Simulation summary

r2SCAN meta-GGA run on Sr3AuPO2 [Pmm2] finished: volumetric mass density = 5.93 g/cc, energy above the convex hull of competing phases = 235 meV per atom, energy of cohesion = 4.47 eV/atom, N(EF) = 0.34 per eV per atom
r2SCAN meta-GGA run on chromium arsenide [P4/nmm] finished: volumetric mass density = 6.30 g/cc, energy above the convex hull of competing phases = 118 meV per atom, energy of cohesion = 3.46 eV/atom, N(EF) = 0.31 per eV per atom; vs expt.: CrAs (B31 (MnP type), Pnma): density = 6.81 g/cm³
r2SCAN meta-GGA run on Zn₃AgPd₂ [P4/mmm], spin polarisation off finished: volumetric mass density = 9.86 g/cc, energy of cohesion = 2.98 eV/atom, N(EF) = 0.269 per eV per atom
r2SCAN meta-GGA run on Be₂NiSc [R3̄m] finished: volumetric mass density = 4.21 g/cc, energy above the convex hull of competing phases = 37 meV per atom, energy of cohesion = 4.39 eV/atom, N(EF) = 0.60 per eV per atom